[DFT-PBEsol] AgCo2Cu4Pt (space group Pmm2): formation enthalpy = 0.12 eV/atom
[MACE-MPA-0 (machine-learned potential)] ordered TaPtSi0.5Ge0.5 (space group Pm) (remark: without LO-TO splitting): highest optical phonon frequency at Γ = 331 cm^-1
[DFT-PBEsol] InS2Y (space group R-3m): Voigt–Reuss–Hill shear modulus = 27.47 GPa, VRH-averaged elastic modulus E = 69.23 GPa, elastic tensor component C11 = 85.80 GPa, elastic tensor component C12 = 23.06 GPa, elastic tensor component C13 = 30.86 GPa
[DFT-r2SCAN] Co3Mo3Ru2 (space group Pmm2) (remark: doubtful): bulk modulus = 241 GPa
[DFT-r2SCAN] Au2Mg2Sn2Sr (space group R-3m): DOS within ~0.2 eV of E_F = 0.223 states/eV per atom
[DFT-r2SCAN] ordered Cs2Rb2Zn0.5Hg0.5Bi2 (space group C2/m) (remark: doubtful): hole eff. mass (directional harmonic avg.) = 1.266 m_0
[DD-RSH-CAM] C4H20B4Cl2N2O6 (space group P-1): calculated band gap E_g = 8.29 eV
[DFT-r2SCAN] Al12FeRu3 (space group Amm2): average volume per atom = 16.7 A^3/atom